Task: estimate the DFT (LDA) result for Rb2SnCd2Te4 (space group C2/m).
Answer: theoretical smallest direct gap 1.115 eV

Task: estimate the r²SCAN+D3(BJ) result for LaInO3 (space group R-3c).
Answer: relative permittivity ε_r (electronic contribution, averaged over directions) 4.489, zero-frequency electronic refractive index (directional average) 2.119 and birefringence (n_e − n_o) -0.118

Task: estimate the DFT-PBEsol result for LaZrCo2Sn2 (space group P-3m1).
Answer: enthalpy of formation -0.6 eV atom⁻¹

Q: What does DFT-HSE06 give for TlCdFCl2 (space group P21/m)?
A: The theoretical band gap is 4.5 eV.